DFT-PBEsol run on trigonal Cd3MgSTe3 (#156) finished: electron effective mass = 0.10 m_e
r2SCAN+D3(BJ)+SOC run on trigonal magnesium iodide (MgI2) (#156) finished: electron effective mass = 0.54 m_e
DFT-r2SCAN run on Ga2AlP2Sb (Cm) finished: electron effective mass = 0.26 m_e
rev-vdW-DF2 run on rhombohedral SrLi2Na2P2 (#166) finished: electron effective mass = 0.39 m_e
rVV10 run on ZnAl2SiAs4 (I-42m) finished: electron effective mass = 0.07 m_e
HISS run on monoclinic NpLiNa3O5 (#8) (remark: doubtful) finished: electron effective mass = 3.58 m_e
rVV10 run on TiCl2 (R3m), sheet, 3 layers finished: electron effective mass = 1.47 m_e
N12 run on monoclinic Cd3PbS4 (#8) finished: electron effective mass = 0.49 m_e
DFT-PBEsol run on tetragonal InCs2Br5 (#107) finished: electron effective mass = 0.45 m_e
DFT-PBEsol run on tetragonal Zn2PAt (#122) finished: electron effective mass = 0.09 m_e
v2-sregTM run on tetragonal AuKSeS (#87) finished: electron effective mass = 0.67 m_e
DFT-r2SCAN run on cubic Ce2SO3 (#224) (remark: doubtful) finished: electron effective mass = 3.29 m_e
r2SCAN+D3(BJ) run on Sn3Ge2S5Se5 (Cm) finished: electron effective mass = 0.49 m_e
r2SCAN+D3(BJ) run on rhombohedral GaInSSe2 (#160) finished: electron effective mass = 0.15 m_e
DFT-r2SCAN run on orthorhombic Au3Ba6Sb2As (#71) (remark: doubtful) finished: electron effective mass = 0.18 m_e
DFT-HSE06 run on triclinic In3Hg2Ag3Te2Se6 (#1) finished: electron effective mass = 0.06 m_e
GAM run on Hf2S3Se (Pm), sheet, 1 layer finished: electron effective mass = 0.44 m_e
r2SCAN+rVV10 run on hexagonal molybdenum ditelluride (MoTe2) (#187), two-dimensional crystal, 2L finished: electron effective mass = 0.58 m_e
DFT-r2SCAN run on orthorhombic PbSr2Ba2Te5 (#38) finished: electron effective mass = 0.21 m_e
r2SCAN+D3(BJ) run on monoclinic ZrHf3S2Se6 (#6) finished: electron effective mass = 0.51 m_e
r2SCAN+rVV10 run on tetragonal PdSrTe (#109) (remark: doubtful: the gap is so narrow that the bands may be inverted) finished: electron effective mass = 0.82 m_e
DFT-PBEsol run on Bi4Se4I3Cl (Pm) finished: electron effective mass = 0.30 m_e
r2SCAN+D3(BJ) run on ZrSnSe4 (P21/m), sheet, 1 layer finished: electron effective mass = 0.59 m_e
DFT-PBEsol run on monoclinic AlGaInP3 (#9) (remark: doubtful) finished: electron effective mass = 0.35 m_e